First-principles data

InGaZnO4 (P2/m), vacancy of O next to a vacancy of O, Ga and Zn ordered in rows, charge 0, on the O site with 2 Ga at 1.88 to 2.15 Å and 2 Zn at 1.97 Å, atom: Ga with 3 O at 1.90 to 1.95 Å, 1.6 Å from the defect by PBEsol ΔSCF on r2SCAN geometries (remark: such values missed their lab check, which had only other elements) → core-level Ga 2p binding-energy shift (relative to the perfect crystal) -0.29 eV